Calculated properties

Q: What does MEAM (force field) give for the (0 1 0) facet of MnFe₃Co (Cmmm, orthorhombic) (9.9 Å film)?
A: The surface energy γ is 2.3 J m-2.

Q: What does r²SCAN+D3(BJ)-ATM give for the (1 0 0) facet of zircon-type lutetium vanadate (I4₁/amd, tetragonal) (3.5 Å film) (remark: doubtful: it includes the strain energy of another functional's geometry)?
A: The surface energy γ is 0.9 J m-2.

Task: estimate the PBEsol result for the (10-10) surface of AlSiO3 (P-31m) (4.1 Å film).
Answer: surface energy γ 1.5 J m-2

Task: estimate the PET-OMat-S (machine-learned potential) result for the (110) surface of Ba3Cu2Si4 (C2/m) (7.7 Å film).
Answer: surface energy γ 0.6 J m-2

Q: What does HSE12s give for the (100) surface of FeRhNi2 (I4/mmm) (8.9 Å film) (remark: doubtful: it includes the strain energy of another functional's geometry)?
A: The surface energy γ is 1.4 J m-2.

Task: estimate the r2SCAN result for the (0 1 0) facet of Au₂Sn₂Sb (Cmc2₁, orthorhombic) (18.8 Å film).
Answer: surface energy γ 0.5 J m-2

Task: estimate the PBEsol result for the (1 0 1) facet of Sr₄Zn (I4/m, tetragonal) (7.5 Å film).
Answer: surface energy γ 0.5 J m-2

Q: What does r²SCAN+SOC give for the (10-10) surface of La3IrPd2Sn3 (P-62m) (13.1 Å film) (remark: doubtful: it includes the strain energy of another functional's geometry)?
A: The surface energy γ is 1.1 J m-2.

Task: estimate the vdW-DF2 result for the (010) surface of GaAlS3 (Pnma) (3.6 Å film) (remark: doubtful: it includes the strain energy of another functional's geometry).
Answer: surface energy γ 0.2 J m-2

Q: What does PET-OMAD-S (machine-learned potential) give for the (1 0 1) facet of Ca₅Pd₄Au (P4/mmm, tetragonal) (13.7 Å film)?
A: The surface energy γ is 1.1 J m-2.

Q: What does r2SCAN give for the (100) surface of La3PtTe2 (I4/mmm) (8.9 Å film)?
A: The surface energy γ is 0.8 J m-2.

Task: estimate the EAM (force field) result for the (1 0 0) facet of NiAgCu₂ (I4/mmm, tetragonal) (7.5 Å film).
Answer: surface energy γ 1.3 J m-2

Task: estimate the r²SCAN+SOC result for the (11-20) facet of Hf₄C₂AsSe (P-6m2, hexagonal) (6.8 Å film) (remark: doubtful: it includes the strain energy of another functional's geometry).
Answer: surface energy γ 2.2 J m-2

Task: estimate the r2SCAN result for the (0 1 0) facet of Zr₂ZnSi (Amm2, orthorhombic) (3.8 Å film).
Answer: surface energy γ 2.1 J m-2

Q: What does r2SCAN give for the (10-10) facet of TiCoGe (P6₃mc, hexagonal) (13.7 Å film)?
A: The surface energy γ is 2.5 J m-2.

Q: What does LDA give for the (11-20) facet of PtSeTe (P3m1, trigonal) (3.9 Å film) (remark: doubtful: it includes the strain energy of another functional's geometry)?
A: The surface energy γ is 1.0 J m-2.

Task: estimate the SCAN+rVV10 result for the (10-10) facet of Ca₃NiAl₃Si₂ (P-62m, hexagonal) (17.7 Å film) (remark: doubtful: it includes the strain energy of another functional's geometry).
Answer: surface energy γ 1.3 J m-2

Task: estimate the PBEsol result for the (1 1 0) facet of Ti₂WNi (P4/mmm, tetragonal) (10.9 Å film).
Answer: surface energy γ 2.5 J m-2

Q: What does r2SCAN give for the (0 0 1) facet of Pt₄Ag (C2/m, monoclinic) (6.0 Å film)?
A: The surface energy γ is 1.8 J m-2.

Q: What does r²SCAN+D3(BJ)-ATM+SOC give for the (1 0 0) facet of stannite CuZn₂InS₄ (I-42m, tetragonal) (5.4 Å film) (remark: doubtful: it includes the strain energy of another functional's geometry)?
A: The surface energy γ is 1.5 J m-2.

Q: What does HSE06 give for the (0 1 0) facet of Ag₂SnSSe₂ (Cmc2₁, orthorhombic) (7.2 Å film)?
A: The surface energy γ is 0.1 J m-2.

Q: What does vdW-DF-cx give for the (11-20) facet of CsSnSbBr₆ (P312, trigonal) (11.2 Å film) (remark: doubtful: it includes the strain energy of another functional's geometry)?
A: The surface energy γ is 0.1 J m-2.

Q: What does r2SCAN give for the (10-10) facet of CaMgPt₂Al₂ (P-3m1, trigonal) (11.4 Å film)?
A: The surface energy γ is 1.7 J m-2.

Task: estimate the r2SCAN result for the (100) surface of CdZn2O3 (I-4m2) (6.6 Å film).
Answer: surface energy γ 1.0 J m-2